First-principles data

Formula & Space group & System & lab value & Theory & Remark & Result \\
\hline
Hf4ZnSnC2 & P-6m2 & - & - & WC & - & DOS within ~0.2 eV of E$_F$ 0.453 states/eV per atom \\
ZrTaV2Ge2 & P4mm & - & - & PBEsol & without LO-TO splitting & ω$_{max}$(Γ) 327 cm⁻¹ \\
Ge3Ga3Sb3SeS2 & P31m & +2% uniaxial strain along [11-20] & - & HSE06+D3(BJ) & - & computed E$_g$ 0.66 eV \\
Al$_5$Cu$_4$Ru & #123 & - & - & HSE06 & - & DOS within ~0.2 eV of E$_F$ 0.187 states/eV per atom \\
Al2SeSI2 & P-1 & - & - & rVV10 & doubtful: it relaxed to a cell whose proportions differ from the given one's by over 8% & mean atomic volume 31.2 Å³/atom \\
CsNaCdO2 & C2/m & - & - & PBEsol & - & formation enthalpy -1.17 eV/atom \\
palladium diantimonide & #58 & - & - & LDA (VWN) & - & DOS within ~0.2 eV of E$_F$ 0.392 states/eV per atom \\
TiRuHfSi$_2$ & #119 & - & - & RPA@r2SCAN & doubtful: it includes the strain energy of another functional's geometry & formation enthalpy -0.59 eV/atom \\
RhNaRb$_2$I$_6$ & #164 & - & - & optB88-vdW & - & hole conductivity effective mass (directional harmonic mean) 0.997 m_e \\
ordered Si$_{0.5}$Ge$_{1.5}$C$_3$ & #8 & - & - & HSE06 & - & mean interatomic distance between silicon and its 2 nearest neighbouring atoms 1.853 Å; mean interatomic distance between germanium and its 2 nearest neighbouring atoms 1.964 Å \\
LiRbSe & #187 & - & - & LMBJ & - & computed E$_g$ (direct) 4.124 eV \\
zinc-blende CdSe & F-43m & -1.5% uniaxial strain along [110] & unstrained CdSe (zincblende, F-43m): band gap 1.67 eV & PBE0 & - & computed E$_g$ 2.10 eV \\
lanthanum oxide bromide & #129 & - & - & PBEsol & - & lowest Γ-point phonon frequency excluding acoustic modes (imaginary reported as negative) 93.09 cm⁻¹; direction-averaged lattice contribution to the thermal conductivity at 300 K 4.808 W m⁻¹ K⁻¹; phonon thermal conductivity perpendicular to the c-axis at 300 K 6.298 W m⁻¹ K⁻¹; κ$_{ph}$ ∥ c at 300 K 1.826 W m⁻¹ K⁻¹; lattice thermal conductivity (κ$_{xx}$ + κ$_{yy}$ + κ$_{zz}$)/3 at 300 K with one isotope per element 4.842 W m⁻¹ K⁻¹ \\
SnPb$_4$Se$_3$Te$_2$ & #160 & - & - & GFN1-xTB (tight binding) & - & elastic stiffness c44 109.6 GPa; VRH Poisson's ratio 0.286; longitudinal acoustic velocity (polycrystalline average) 4.258 km s⁻¹; speed of sound (shear waves, polycrystal) 2.333 km s⁻¹; Debye temperature from elastic constants 259.0 K \\
TaNbWMo & P4mm & - & - & r2SCAN+SOC & - & mean atomic volume 16.7 Å³/atom \\
Sr2Ag2AsPO8 & Amm2 & +2% uniaxial strain along [010] & - & PBEsol & - & ε(0) 10.3 \\
HfTeHBr & #160 & - & - & rev-vdW-DF2 & - & formation enthalpy -1.02 eV/atom \\
Sc$_2$LaNC$_2$ & #164 & - & - & r2SCAN & without LO-TO splitting & ω$_{max}$(Γ) 505 cm⁻¹ \\
ScLa$_2$Ge$_2$ & #71 & - & - & HSE06 & - & DOS within ~0.2 eV of E$_F$ 0.622 states/eV per atom \\
Cr3WSb8 & P422 & -1.2% biaxial strain in the (110) plane & - & r2SCAN & - & mean atomic volume 21.5 Å³/atom \\
LaIn2BiTe4 & P2/m & +3.6% biaxial strain in the (001) plane & - & r2SCAN & - & longest Te bond length in the first coordination shell 3.434 Å; lattice strain Δd/d$_0$ of the (001) planes -4.230 % \\
Au$_2$MoMg & #123 & - & - & HSE06 & doubtful: it includes the strain energy of another functional's geometry & formation enthalpy 0.00 eV/atom \\
CsPbCl3 & I4/mcm & on the lattice of CsPbBr3 & - & DD-r2SCANH & - & computed E$_g$ (direct) 4.408 eV \\
ordered Ga$_{0.4}$Al$_{0.6}$P & #119 & - & - & HISS & - & computed E$_g$ (direct) 2.618 eV \\